{"compound": "Cs4PbCl6", "space_group": "R-3c", "system": "electrons", "method": "r2SCAN + spin-orbit coupling", "remark": "The electrons are so heavy that they may hop rather than move in bands, which the calculation assumes", "Seebeck coefficient at 300 K (doping 1e+18 per cm³) [μV/K]": -692, "Seebeck coefficient at 300 K (doping 1e+19 per cm³) [μV/K]": -493, "Seebeck coefficient at 300 K (doping 1e+20 per cm³) [μV/K]": -294, "Seebeck coefficient at 300 K (doping 1e+21 per cm³) [μV/K]": -89}
{"compound": "KNaS2O7", "space_group": "P-1", "system": "negative charge carriers (e⁻)", "method": "r2SCAN + spin-orbit coupling", "Seebeck coefficient at 300 K (doping 1e+18 per cm³) [μV/K]": -425, "Seebeck coefficient at 300 K (doping 1e+19 per cm³) [μV/K]": -233, "Seebeck coefficient at 300 K (doping 1e+20 per cm³) [μV/K]": -80}
{"compound": "Rb3VO(CO3)(O2)2", "space_group": "Cm", "system": "holes", "method": "r2SCAN + spin-orbit coupling", "remark": "The holes are so heavy that they may hop rather than move in bands, which the calculation assumes", "Seebeck coefficient at 300 K (doping 1e+18 per cm³) [μV/K]": 780, "Seebeck coefficient at 300 K (doping 1e+19 per cm³) [μV/K]": 581, "Seebeck coefficient at 300 K (doping 1e+20 per cm³) [μV/K]": 382, "Seebeck coefficient at 300 K (doping 1e+21 per cm³) [μV/K]": 177}
{"compound": "Ba3Sc2O5Se", "space_group": "P4/mmm", "system": "holes", "method": "HSE06 + spin-orbit coupling", "Seebeck coefficient at 300 K (doping 1e+18 per cm³) [μV/K]": 526, "Seebeck coefficient at 300 K (doping 1e+19 per cm³) [μV/K]": 328, "Seebeck coefficient at 300 K (doping 1e+20 per cm³) [μV/K]": 139, "Seebeck coefficient at 300 K (doping 1e+21 per cm³) [μV/K]": 56}
{"compound": "SrGaNbO5", "space_group": "C2/c", "system": "hole transport", "method": "r2SCAN + spin-orbit coupling", "Seebeck coefficient at 300 K (doping 1e+18 per cm³) [μV/K]": 702, "Seebeck coefficient at 300 K (doping 1e+19 per cm³) [μV/K]": 504, "Seebeck coefficient at 300 K (doping 1e+20 per cm³) [μV/K]": 308, "Seebeck coefficient at 300 K (doping 1e+21 per cm³) [μV/K]": 127}
{"compound": "Rb2SnAs2", "space_group": "Ibam", "system": "negative charge carriers (e⁻)", "method": "HSE06 + spin-orbit coupling", "Seebeck coefficient at 300 K (doping 1e+18 per cm³) [μV/K]": -284, "Seebeck coefficient at 300 K (doping 1e+19 per cm³) [μV/K]": -121, "Seebeck coefficient at 300 K (doping 1e+20 per cm³) [μV/K]": -109, "Seebeck coefficient at 300 K (doping 1e+21 per cm³) [μV/K]": -69}
{"compound": "A-type Pr2O3", "system": "hole transport", "method": "DFT-HSE06", "Seebeck coefficient at 300 K (doping 1e+18 per cm³) [μV/K]": 646, "Seebeck coefficient at 300 K (doping 1e+19 per cm³) [μV/K]": 451, "Seebeck coefficient at 300 K (doping 1e+20 per cm³) [μV/K]": 278, "Seebeck coefficient at 300 K (doping 1e+21 per cm³) [μV/K]": 161}
{"compound": "CaCl2-type CaBr2", "system": "hole transport", "method": "r2SCAN + spin-orbit coupling", "Seebeck coefficient at 300 K (doping 1e+18 per cm³) [μV/K]": 508, "Seebeck coefficient at 300 K (doping 1e+19 per cm³) [μV/K]": 314, "Seebeck coefficient at 300 K (doping 1e+20 per cm³) [μV/K]": 146, "Seebeck coefficient at 300 K (doping 1e+21 per cm³) [μV/K]": 90}
{"compound": "BaLaGaO4", "space_group": "P212121", "system": "hole transport", "method": "HSE06 + spin-orbit coupling", "Seebeck coefficient at 300 K (doping 1e+18 per cm³) [μV/K]": 641, "Seebeck coefficient at 300 K (doping 1e+19 per cm³) [μV/K]": 444, "Seebeck coefficient at 300 K (doping 1e+20 per cm³) [μV/K]": 259, "Seebeck coefficient at 300 K (doping 1e+21 per cm³) [μV/K]": 119}
{"compound": "SrMgNiH4", "space_group": "P213", "system": "electrons", "method": "HSE06 + spin-orbit coupling", "Seebeck coefficient at 300 K (doping 1e+18 per cm³) [μV/K]": -699, "Seebeck coefficient at 300 K (doping 1e+19 per cm³) [μV/K]": -501, "Seebeck coefficient at 300 K (doping 1e+20 per cm³) [μV/K]": -304, "Seebeck coefficient at 300 K (doping 1e+21 per cm³) [μV/K]": -121}
{"compound": "WO3", "space_group": "P212121", "system": "negative charge carriers (e⁻)", "method": "r2SCAN + spin-orbit coupling", "Seebeck coefficient at 300 K (doping 1e+18 per cm³) [μV/K]": -559, "Seebeck coefficient at 300 K (doping 1e+19 per cm³) [μV/K]": -365, "Seebeck coefficient at 300 K (doping 1e+20 per cm³) [μV/K]": -188, "Seebeck coefficient at 300 K (doping 1e+21 per cm³) [μV/K]": -43}
{"compound": "HfMo2O8", "space_group": "P-3m1", "system": "negative charge carriers (e⁻)", "method": "r2SCAN + spin-orbit coupling", "Seebeck coefficient at 300 K (doping 1e+18 per cm³) [μV/K]": -549, "Seebeck coefficient at 300 K (doping 1e+19 per cm³) [μV/K]": -353, "Seebeck coefficient at 300 K (doping 1e+20 per cm³) [μV/K]": -176, "Seebeck coefficient at 300 K (doping 1e+21 per cm³) [μV/K]": -65}
{"compound": "HfTiS4", "space_group": "P2/m", "system": "electrons", "method": "r2SCAN + spin-orbit coupling", "remark": "The undoped crystal's own electrons and holes change the coefficient by 10 μV/K or more up to 10¹⁹ per cm³ at 600 K and up to 10²⁰ at 900 K, and the second set's often at heavier doping and lower temperature too. Those values, of which some even have their sign reversed, hang on the gap, and on giving electrons and holes the same relaxation time. r2SCAN usually makes a gap too narrow. HSE06 gives these bands a gap of 1.08 eV", "Seebeck coefficient at 300 K (doping 1e+18 per cm³) [μV/K]": -563, "Seebeck coefficient at 300 K (doping 1e+19 per cm³) [μV/K]": -367, "Seebeck coefficient at 300 K (doping 1e+20 per cm³) [μV/K]": -190, "Seebeck coefficient at 300 K (doping 1e+21 per cm³) [μV/K]": -85}
{"compound": "Sr2P2TeO9", "space_group": "P-1", "system": "negative charge carriers (e⁻)", "method": "r2SCAN + spin-orbit coupling", "Seebeck coefficient at 300 K (doping 1e+18 per cm³) [μV/K]": -604, "Seebeck coefficient at 300 K (doping 1e+19 per cm³) [μV/K]": -406, "Seebeck coefficient at 300 K (doping 1e+20 per cm³) [μV/K]": -211, "Seebeck coefficient at 300 K (doping 1e+21 per cm³) [μV/K]": -45}
{"compound": "Al2BiAs", "space_group": "I-42d", "system": "hole transport", "method": "HSE06 + spin-orbit coupling", "Seebeck coefficient at 300 K (doping 1e+18 per cm³) [μV/K]": 403, "Seebeck coefficient at 300 K (doping 1e+19 per cm³) [μV/K]": 228, "Seebeck coefficient at 300 K (doping 1e+20 per cm³) [μV/K]": 102, "Seebeck coefficient at 300 K (doping 1e+21 per cm³) [μV/K]": 32}
{"compound": "HfSnO4", "space_group": "I41md", "system": "hole transport", "method": "HSE06 + spin-orbit coupling", "Seebeck coefficient at 300 K (doping 1e+18 per cm³) [μV/K]": 564, "Seebeck coefficient at 300 K (doping 1e+19 per cm³) [μV/K]": 367, "Seebeck coefficient at 300 K (doping 1e+20 per cm³) [μV/K]": 180, "Seebeck coefficient at 300 K (doping 1e+21 per cm³) [μV/K]": 52}
{"compound": "Sr3Hf2TiO9", "space_group": "P-3m1", "system": "negative charge carriers (e⁻)", "method": "HSE06 + spin-orbit coupling", "Seebeck coefficient at 300 K (doping 1e+18 per cm³) [μV/K]": -563, "Seebeck coefficient at 300 K (doping 1e+19 per cm³) [μV/K]": -367, "Seebeck coefficient at 300 K (doping 1e+20 per cm³) [μV/K]": -188, "Seebeck coefficient at 300 K (doping 1e+21 per cm³) [μV/K]": -76}
{"compound": "SrPt3Al2", "space_group": "P6/mmm", "system": "negative charge carriers (e⁻)", "method": "HSE06 + spin-orbit coupling", "Seebeck coefficient at 300 K (doping 1e+18 per cm³) [μV/K]": 2, "Seebeck coefficient at 300 K (doping 1e+19 per cm³) [μV/K]": 2, "Seebeck coefficient at 300 K (doping 1e+20 per cm³) [μV/K]": 1, "Seebeck coefficient at 300 K (doping 1e+21 per cm³) [μV/K]": -5}
{"compound": "BaVO3Cl", "space_group": "Pnma", "system": "holes", "method": "r2SCAN + spin-orbit coupling", "Seebeck coefficient at 300 K (doping 1e+18 per cm³) [μV/K]": 715, "Seebeck coefficient at 300 K (doping 1e+19 per cm³) [μV/K]": 517, "Seebeck coefficient at 300 K (doping 1e+20 per cm³) [μV/K]": 318, "Seebeck coefficient at 300 K (doping 1e+21 per cm³) [μV/K]": 117}
{"compound": "MgTiF6", "space_group": "R-3", "system": "holes", "method": "r2SCAN + spin-orbit coupling", "remark": "The holes are so heavy that they may hop rather than move in bands, which the calculation assumes", "Seebeck coefficient at 300 K (doping 1e+18 per cm³) [μV/K]": 844, "Seebeck coefficient at 300 K (doping 1e+19 per cm³) [μV/K]": 646, "Seebeck coefficient at 300 K (doping 1e+20 per cm³) [μV/K]": 448, "Seebeck coefficient at 300 K (doping 1e+21 per cm³) [μV/K]": 254}
{"compound": "rock-salt BaSe", "space_group": "Fm-3m", "system": "electrons", "method": "r2SCAN + spin-orbit coupling", "Seebeck coefficient at 300 K (doping 1e+18 per cm³) [μV/K]": -497, "Seebeck coefficient at 300 K (doping 1e+19 per cm³) [μV/K]": -302, "Seebeck coefficient at 300 K (doping 1e+20 per cm³) [μV/K]": -126, "Seebeck coefficient at 300 K (doping 1e+21 per cm³) [μV/K]": -32}
{"compound": "antifluorite K2S", "system": "hole transport", "method": "HSE06 + spin-orbit coupling", "remark": "The holes are so heavy that they may hop rather than move in bands, which the calculation assumes", "Seebeck coefficient at 300 K (doping 1e+18 per cm³) [μV/K]": 887, "Seebeck coefficient at 300 K (doping 1e+19 per cm³) [μV/K]": 688, "Seebeck coefficient at 300 K (doping 1e+20 per cm³) [μV/K]": 490, "Seebeck coefficient at 300 K (doping 1e+21 per cm³) [μV/K]": 295}
{"compound": "half-Heusler LuNiBi", "space_group": "F-43m", "system": "holes", "method": "HSE06 + spin-orbit coupling", "Seebeck coefficient at 300 K (doping 1e+18 per cm³) [μV/K]": 23, "Seebeck coefficient at 300 K (doping 1e+19 per cm³) [μV/K]": 144, "Seebeck coefficient at 300 K (doping 1e+20 per cm³) [μV/K]": 65}
{"compound": "cotunnite (PbCl2)", "space_group": "Pnma", "system": "hole transport", "method": "HSE06 + spin-orbit coupling", "Seebeck coefficient at 300 K (doping 1e+18 per cm³) [μV/K]": 658, "Seebeck coefficient at 300 K (doping 1e+19 per cm³) [μV/K]": 460, "Seebeck coefficient at 300 K (doping 1e+20 per cm³) [μV/K]": 266, "Seebeck coefficient at 300 K (doping 1e+21 per cm³) [μV/K]": 100}